[r²SCAN] PtAg3Zn4(110) surface (P4/mmm, no. 123), film 6.1 angstroms in thickness: WF = 4.49 eV
[r2SCAN+SOC] Pt2PdB(100) surface (Cmcm, no. 63), film 8.4 angstroms in thickness: WF = 5.16 eV
[N12] Ta2Nb5(110) surface (I4/mmm, no. 139), film 6.9 angstroms in thickness: WF = 4.41 eV
[r2SCAN+SOC] Hf4TaN4 (I4/m), (001) surface, 6.8 Å film: WF = 3.02 eV
[r²SCAN] Ti4SnN2O(11-20) surface (P-6m2, no. 187), film 6.1 angstroms in thickness: WF = 3.61 eV
[HSE] ScPt3Ga3 (R-3), (10-11) surface, 11.0 Å film: WF = 4.32 eV
[GGA-PBEsol] RuRh(0001) surface (P-3m1, no. 164), film 17.1 angstroms in thickness: WF = 5.21 eV
[GGA-PBEsol] Pd2GeSi (P4mm), (110) surface, 19.3 Å film: WF = 4.72 eV
[r2SCAN+rVV10] Pt6Ni2Al(001) surface (C2/m, no. 12), film 7.7 angstroms in thickness: WF = 5.21 eV
[HISS] SnMoSe4, freestanding sheet: WF = 5.89 eV
[HSE] Bi2AsSe(10-10) surface (R-3m, no. 166), film 10.6 angstroms in thickness: WF = 4.15 eV
[DFT-LDA] C40 CrSi2 (P6222), (0001) surface, 10.5 Å film: WF = 4.50 eV [expt.: CrSi2 (P6222): work function = 3.78 eV]
[HISS] MnFe2Ni2(0001) surface (R-3m, no. 166), film 4.0 angstroms in thickness (remark: doubtful: the cells may be in different spin or electronic states, so their differences needn't come from the stated change): WF = 3.55 eV
[GGA-PBEsol] Zr2MnRh, thin (110)-oriented layer, ~11 Å thick, outermost Mn replaced by Ti: WF = 4.01 eV
[r²SCAN] UWC2(001) surface (Pnma, no. 62), film 5.5 angstroms in thickness: WF = 4.88 eV
[BEEF-vdW] Ti2Sn (I4/mmm), (001) surface, 13.5 Å film: WF = 3.69 eV